In₂O₃ in the amorphous state, In atom (with a share of the trapped electrons; neighbours O at 2.11, 2.20, 2.21 and 2.22 Å; nearest metal In at 3.11 Å; 1.69 Å from the defect) at an O vacancy (charge 0; the missing O was bonded to 3 In; nearest metals In at 1.7 Å, In at 2.0 Å, In at 2.6 Å, In at 3.8 Å and In at 3.8 Å) by r2SCAN ΔSCF (remark: not checked against measurements; a learned potential made the glass; it may ionize in a larger cell) → core-level In 3d binding-energy shift (relative to its element's mean in the defect-free film) -0.25 eV
low-density non-crystalline InGaZnO₄ (mass density 5.24 g/cm³), In atom (with a share of the trapped electrons; neighbours O at 2.13, 2.19, 2.21 and 2.29 Å; nearest metal In at 2.81 Å; 1.84 Å from the defect) at an O vacancy (charge 0; the missing O was bonded to 2 In and 1 Ga; nearest metals In at 1.7 Å, In at 1.8 Å, Ga at 2.2 Å, Ga at 2.9 Å and In at 3.4 Å) by LAK ΔSCF on r2SCAN geometries (remark: not checked against measurements; a learned potential made the glass) → core-level In 3d binding-energy shift (relative to its element's mean in the defect-free film) -0.56 eV